Calculated properties

Compound	System	Theory	Remark	Result
COOH on PF3/Rh(111) at a precoverage of 3.0 PF3/nm²	1.01 nm² cell	rev-vdW-DF2	this method missed its lab check on clean surfaces	E_form (ref. H2O(g), CH4(g), H2(g)) 1.09 eV; ΔΔE_ads vs. clean surface (positive = weaker binding) -0.07 eV
interstitial O near the interface of amorphous ZrO2 on amorphous Al2O3	0.9 Å into the amorphous Al2O3 from interface 1, bonded to 2 Al + 1 Zr at charge +2, bonded to 3 Al at charge -2, Fermi level at the VBM of amorphous ZrO2, against O2 molecules	HSE06	one site in one model; the defect moves or rebonds away from this site; not checked against measurements	formation energy of the defect with charge q = +2 -2.23 eV; formation energy of the defect with charge q = 0 0.22 eV